Computed values

| Formula | Case | Functional | Remark | Result |
|---|---|---|---|---|
| Si(100)-(2×1), with one Br on each dimer atom | one impact of a neutral 50 eV Ar atom, incident at 30° from the normal, on a line that passes 1.79 Å from Br 2.1 Å above the top and 1.40 Å from Si at the top, slab at 0 K | PBEsol molecular dynamics | not checked against measurements; one trajectory, not a mean | KE of reflected Ar 1.42 eV; final-to-initial energy ratio of scattered Ar 2.8 % |
| (100) face of MgO with no adsorbed species | one impact of a neutral 50 eV Ar atom, along the surface normal, aimed 0.1 Å off the outermost atom (O), line of flight 0.09 Å from O at the top and 0.10 Å from Mg 2.1 Å down from the top, substrate at 0 K | r2SCAN molecular dynamics | not checked against measurements; one trajectory, not a mean | KE of reflected Ar 4.76 eV; final-to-initial energy ratio of scattered Ar 9.5 %; polar exit angle θ<sub>f</sub> of scattered Ar, measured from the normal 24 deg; total scattering angle of reflected Ar with respect to the incident beam direction 156 deg |
| clean Si<sub>0.5</sub>Ge<sub>0.5</sub>(100)-p(2×2) surface with buckled dimers | one impact of a neutral 35 eV Ar atom, normal incidence, aimed 0.1 Å from the middle of the widest gap between the top atoms, path passing 0.51 Å from Ge 2.9 Å below the top and 1.52 Å from Ge 4.3 Å below the top, slab at 0 K | r2SCAN molecular dynamics | not checked against measurements; one trajectory, not a mean | KE of reflected Ar 8.05 eV; final-to-initial energy ratio of scattered Ar 23.0 %; polar exit angle θ<sub>f</sub> of scattered Ar, measured from the normal 17 deg; total scattering angle of reflected Ar with respect to the incident beam direction 163 deg |
| β-Si<sub>3</sub>N<sub>4</sub>(0001) (clean, reconstructed surface) | one impact of a neutral 50 eV Ar atom, incidence angle 0° from the normal, aiming point displaced 0.1 Å from the centre of the widest gap between the outermost atoms, closest approach of the incident line 0.24 Å to N 1.7 Å down and 1.54 Å to Si 1.9 Å down from the top, substrate temperature 0 K | r2SCAN molecular dynamics | not checked against measurements; the slab is thin for this impact; one trajectory, not a mean | KE of reflected Ar 4.34 eV; final-to-initial energy ratio of scattered Ar 8.7 %; polar exit angle θ<sub>f</sub> of scattered Ar, measured from the normal 14 deg; total scattering angle of reflected Ar with respect to the incident beam direction 166 deg |
| amorphous Al<sub>2</sub>O<sub>3</sub> bearing F, in a rearranged configuration | one impact of a neutral 25 eV Ar atom, perpendicular incidence, path 1.32 Å from F lying 0.7 Å above the top and 1.45 Å from Al lying 0.5 Å below the top, slab temperature 0 K | r2SCAN molecular dynamics | not checked against measurements; one trajectory, not a mean; a learned potential made the glass | KE of reflected Ar 3.77 eV; final-to-initial energy ratio of scattered Ar 15.1 %; polar exit angle θ<sub>f</sub> of scattered Ar, measured from the normal 29 deg; total scattering angle of reflected Ar with respect to the incident beam direction 151 deg |
| bare TiN(100) | one impact of a neutral 35 eV Ar atom, incident along the normal, on a line that passes 1.08 Å from N at the top and 1.12 Å from Ti 0.2 Å below the top, slab at 0 K | r2SCAN molecular dynamics | not checked against measurements; one trajectory, not a mean | KE of reflected Ar 4.23 eV; final-to-initial energy ratio of scattered Ar 12.1 %; polar exit angle θ<sub>f</sub> of scattered Ar, measured from the normal 3 deg; total scattering angle of reflected Ar with respect to the incident beam direction 177 deg |